DFT results

Task: estimate the SOGGA11 result for orthorhombic Cd4S3Se (Pmmm).
Answer: formation energy from the elements -0.5 eV atom⁻¹

Q: What does MACE-MPA-0 (machine-learned potential) give for trigonal Al6CuNiPt2 (P3m1)?
A: The formation energy from the elements is -0.7 eV atom⁻¹.

Task: estimate the PBEsol result for Zr4Au4Al3Ga (P-43m).
Answer: formation energy from the elements -0.6 eV atom⁻¹

Q: What does BEEF-vdW give for monoclinic Ta2Zr4Si4C (C2/m)?
A: The formation energy from the elements is -0.4 eV atom⁻¹.

Task: estimate the BEEF-vdW result for Cu2ZrTe3 (C2/m) (remark: doubtful: it includes the strain energy of another functional's geometry).
Answer: formation energy from the elements -0.5 eV atom⁻¹

Q: What does SevenNet-0 (machine-learned potential) give for monoclinic Pb5SnO8 (P2/m)?
A: The formation energy from the elements is -1.2 eV atom⁻¹.

Task: estimate the r2SCAN result for monoclinic Pb2Zn2KRb3 (Pm).
Answer: formation energy from the elements -0.2 eV atom⁻¹

Task: estimate the PBEsol result for orthorhombic AuCu2RuLa4 (Pmm2).
Answer: formation energy from the elements -0.3 eV atom⁻¹

Q: What does optB88-vdW give for monoclinic Sn4S7Te (Pm)?
A: The formation energy from the elements is -0.4 eV atom⁻¹.

Task: estimate the MACE-MPA-0 (machine-learned potential) result for pyrite-type CdSe2.
Answer: formation energy from the elements -0.4 eV atom⁻¹

Task: estimate the SCAN+rVV10 result for orthorhombic GaZr2Y (Cmcm) (remark: doubtful: it includes the strain energy of another functional's geometry).
Answer: formation energy from the elements -0.4 eV atom⁻¹

Task: estimate the r2SCAN+rVV10 result for orthorhombic CoVGe (Pnma).
Answer: formation energy from the elements -0.3 eV atom⁻¹

Task: estimate the LDA result for rhombohedral Al5Ga2Sb7 (R3m) (remark: doubtful: it includes the strain energy of another functional's geometry).
Answer: formation energy from the elements -0.1 eV atom⁻¹

Task: estimate the LDA result for SnSi6C (Cm) (remark: doubtful: it includes the strain energy of another functional's geometry).
Answer: formation energy from the elements 0.2 eV atom⁻¹

Q: What does r2SCAN give for SrAl4O7 (C2/c)?
A: The formation energy from the elements is -3.3 eV atom⁻¹.

Task: estimate the PBEsol result for CsLiTeCl6 (P312).
Answer: formation energy from the elements -1.3 eV atom⁻¹

Q: What does HSE06 give for monoclinic Sn4CuAuPd (P2/m)?
A: The formation energy from the elements is -0.2 eV atom⁻¹.

Task: estimate the rVV10 result for rhombohedral ZnCaAsCl (R-3m).
Answer: formation energy from the elements -1.4 eV atom⁻¹

Task: estimate the r2SCAN+D3(BJ)+SOC result for tetragonal AgAuPdCa (I-4m2) (remark: doubtful: it includes the strain energy of another functional's geometry).
Answer: formation energy from the elements -0.5 eV atom⁻¹

Q: What does r2SCAN give for tetragonal InPd2Ti2 (P4/mbm)?
A: The formation energy from the elements is -0.5 eV atom⁻¹.

Q: What does PBEsol give for monoclinic GaW4Ta2B7 (C2) (remark: doubtful: it relaxed to a cell whose proportions differ from the given one's by over 8%)?
A: The formation energy from the elements is -0.3 eV atom⁻¹.

Q: What does LDA give for tetragonal In5CP4 (I4/m) (remark: doubtful: it includes the strain energy of another functional's geometry)?
A: The formation energy from the elements is 0.3 eV atom⁻¹.

Task: estimate the PET-OMat-S (machine-learned potential) result for HgGa4P4Se (R3m).
Answer: formation energy from the elements -0.3 eV atom⁻¹

Task: estimate the PET-OMat-S (machine-learned potential) result for SrCuGaN (P4/nmm).
Answer: formation energy from the elements -0.4 eV atom⁻¹